DFT results

crystal	symmetry	theory	remark	energy of mixing from Rb3KH4 and Cs3KH4 in the Pm-3m structure [meV/atom]
tetragonal Cs2RbKH4	P4/mmm	HSE06	doubtful: the cell and its end members may not have kept one structure	7.219
CsRb2KH4	P4/mmm	HSE06	doubtful: the cell and its end members may not have kept one structure	7.947